Computed values

DFT (PBE) run on RhCo4Ni2 (space group R3m, rhombohedral) finished: electronic DOS in a window of about ±0.2 eV centered on the Fermi energy = 1.253 states/eV per atom, spin polarisation near the Fermi level = -62.80 %, maximum local spin moment = 1.870 Bohr magnetons
RPBE run on GaSbAs2 (space group P-4m2, tetragonal) finished: electronic DOS in a window of about ±0.2 eV centered on the Fermi energy = 0.452 states/eV per atom, mean Fermi velocity ⟨vF⟩ = 5.474 10⁵ m/s
PW91 run on KCu3MnS4 (space group P-43m, cubic), biaxially strained by +1.5% in the (001) plane finished: electronic DOS in a window of about ±0.2 eV centered on the Fermi energy = 0.579 states/eV per atom, spin polarisation near the Fermi level = 99.99 %, maximum local spin moment = 2.571 Bohr magnetons
DFT (PBEsol) run on V2C (space group P-3m1), on the lattice of Ta2C finished: electronic DOS in a window of about ±0.2 eV centered on the Fermi energy = 1.025 states/eV per atom, mean Fermi velocity ⟨vF⟩ = 1.553 10⁵ m/s
DFT (PBEsol) run on NaTi2CAs (space group P4mm, tetragonal) (remark: doubtful) finished: electronic DOS in a window of about ±0.2 eV centered on the Fermi energy = 0.441 states/eV per atom
vdW-DF-cx run on Ru3Ni (space group Immm, orthorhombic), under 3 GPa finished: electronic DOS in a window of about ±0.2 eV centered on the Fermi energy = 1.134 states/eV per atom, mean Fermi velocity ⟨vF⟩ = 3.426 10⁵ m/s
DFT (PBE) run on SrCeNiO4 (space group I4mm, tetragonal) (remark: doubtful) finished: electronic DOS in a window of about ±0.2 eV centered on the Fermi energy = 0.680 states/eV per atom, spin polarisation near the Fermi level = 36.95 %
DFT (PBEsol) run on NaLiBa6N2 (space group P-6m2, hexagonal), +3% biaxial (0001) strain at constant perpendicular cell length finished: electronic DOS in a window of about ±0.2 eV centered on the Fermi energy = 0.769 states/eV per atom, elastic strain energy = 6.169 meV per atom, average in-plane normal stress (+ tensile, − compressive) = 0.801 GPa
DFT (PBE) run on D022 niobium trialuminide, +2.25% [110]/[001] shear strain finished: electronic DOS in a window of about ±0.2 eV centered on the Fermi energy = 0.135 states/eV per atom, elastic strain energy = 2.597 meV per atom, tangential stress = 2.310 GPa
DFT (PBE) run on vanadium mononitride (space group P63/mmc, hexagonal) finished: electronic DOS in a window of about ±0.2 eV centered on the Fermi energy = 0.402 states/eV per atom, mean Fermi velocity ⟨vF⟩ = 2.611 10⁵ m/s, ΔE relative to the B1 phase = -86.14 meV per atom
DFT (PBEsol) run on SrCo2As2 (space group I4/mmm, tetragonal), +6.75% [001]/[110] shear strain finished: electronic DOS in a window of about ±0.2 eV centered on the Fermi energy = 0.712 states/eV per atom, spin polarisation near the Fermi level = 27.47 %, maximum local spin moment = 0.428 Bohr magnetons, elastic strain energy = 11.56 meV per atom, tangential stress = 3.139 GPa
DFT (PBEsol) run on NiAs-type SnCu (space group P63/mmc, hexagonal) finished: electronic DOS in a window of about ±0.2 eV centered on the Fermi energy = 0.327 states/eV per atom, mean Fermi velocity ⟨vF⟩ = 11.64 10⁵ m/s
DFT (PBE) run on Pt2Si (space group P63/mmc), at 8 GPa finished: electronic DOS in a window of about ±0.2 eV centered on the Fermi energy = 0.446 states/eV per atom
DFT (PBEsol) run on NiMoSi (space group P-62m), at 3 GPa finished: electronic DOS in a window of about ±0.2 eV centered on the Fermi energy = 1.048 states/eV per atom
DFT (PBEsol) run on TiW2NbSi4 (space group Pmm2), +1% uniaxial strain along [010] finished: electronic DOS in a window of about ±0.2 eV centered on the Fermi energy = 0.457 states/eV per atom, elastic strain energy = 1.036 meV per atom, uniaxial stress (+ tensile, − compressive) = 2.599 GPa
DFT (r2SCAN) run on AuAlTe2 (space group R-3m, rhombohedral) finished: electronic DOS in a window of about ±0.2 eV centered on the Fermi energy = 0.399 states/eV per atom, mean Fermi velocity ⟨vF⟩ = 7.006 10⁵ m/s